- hexagonal MgTa3B8 (P6/mmm, #191), substitutional Ag on the Mg site (AgMg), 1/4 substitution: r2SCAN+SOC (remark: doubtful) substitution energy E_sub 2.69 eV
- monoclinic In4SSe2Te3 (Cm, #8), substitutional Br on the Te site (BrTe) (site 1 of 3), 1/9 substitution: rVV10 substitution energy E_sub -1.50 eV